r²SCAN run on NiSi (Pnma), H-O pair, with H interstitial and O substituting off-center for Ni,, MnP-structured host, 96-site supercell, separation 2.53 Å, disjoint first-neighbour shells, local environment of H: 1 Si, 2 Ni and of O: 3 Si finished: displacement of O off the lattice site = 1.12 Å
r²SCAN run on NiAl (Pm-3m), H-O pair, with H interstitial and O substituting off-center for Ni,, CsCl prototype, 108-site cell, d = 4.10 Å, non-overlapping host neighbour shells, H neighbours: 2 Ni, O neighbours: 4 Al + 1 Ni finished: displacement of O off the lattice site = 1.17 Å